DFT results

PBE predicts that neutral V_Al (site 3 of 4) in Ti₃Al₅ (space group Pmmm) (32-atom cell) has a mean density of states in a window of roughly ±0.4 eV centred on EF of 0.657 states/eV per atom. PBE+D3(BJ) predicts that P_Te (site 8 of 8) in WMo₂SnTe₈ (space group Pm) (1 in 16) has a mean density of states in a window of roughly ±0.4 eV centred on EF of 0.471 states/eV per atom. r²SCAN predicts that HfNb₅N₆ (space group P-6m2) has a mean density of states in a window of roughly ±0.4 eV centred on EF of 0.220 states/eV per atom. r²SCAN gives As substituting for Sn (next to 1 Si and 3 Sn) in SnSi2 (space group C2/m) (25% As) a mean density of states in a window of roughly ±0.4 eV centred on EF of 0.240 states/eV per atom. LDA predicts that Ag substituting for Zn in LiZn3 (space group P63/mmc) (8.33% Ag) (remark: doubtful: the k-mesh, or the interpolation on it, may be too coarse) has a mean density of states in a window of roughly ±0.4 eV centred on EF of 0.250 states/eV per atom. LDA predicts that F_N (next to 6 Zr) in HfZr₂N₃ (space group P-3m1) (8.33% F) (remark: doubtful: the average over energy may be far from the value at the Fermi level itself, and can even change the other way) has a mean density of states in a window of roughly ±0.4 eV centred on EF of 0.328 states/eV per atom. r²SCAN predicts that BaCuZnAs₂ (space group I-4m2) has a mean density of states in a window of roughly ±0.4 eV centred on EF of 0.397 states/eV per atom. r²SCAN gives Mn9Cu3CN2 (space group P-3m1) a mean density of states in a window of roughly ±0.4 eV centred on EF of 0.458 states/eV per atom, a spin polarization ratio near the Fermi energy of 14.10 % and a largest local spin magnetic moment μ_spin of 3.237 μ_B.